the surface reaction CH3OH(ads) → CH2OH(ads) + H(ads) on Cp-covered Rh(211) (1.7 Cp nm⁻²) (lateral cell area: 1.78 nm²) was studied in harmonic transition-state theory on RPBE//rev-vdW-DF2 (remark: the search may have missed a lower arrangement of the layer; any barrier to entering the layer is left out), where its log10 of the reaction probability per collision from the gas (300 °C, if the layer doesn't block it) equals -9.6. Within harmonic transition-state theory on optB88-vdW//rev-vdW-DF2, the dissociative step Si2H6* → 2 SiH3* on the Si-terminated NbSi2(10-12) slab precovered to 9.1 Cl nm⁻² (lateral cell area: 1.53 nm²) (remark: the same calculation in rev-vdW-DF2 missed its lab check on clean surfaces' barriers; the layer has a lower arrangement that the search missed; the surface itself rearranges; counts from the reactant's rearranged layer; the top may be too high, as its layer is in a higher form than the reactant's; the search may have missed a lower arrangement of the layer; may include a further rebuilding of the surface; getting through the layer probably has a higher barrier; only an estimate, as no saddle converged) is found to have a log10 of the reaction probability per collision from the gas (300 °C, if the layer doesn't block it) of -16.1.